Simulation summary

Calculations on a lithium atom occupying a silicon lattice site in beta-carborundum (charge -1, 2 unpaired electrons) with PBEsol (partly with r2SCAN force constants) + T-matrix (remark: not checked against measurements; the defect's scattering is probably a little low; a charged defect's resonance can depend on the cell's size; leaves out scattering by the defect's spin or reorientation; rough, as its electronic state depends on the k-points; sensitive to a small gap between the defect's levels) yield a f_res,min from the phonon scattering phase shifts, sharp or broad resonance of 12 THz.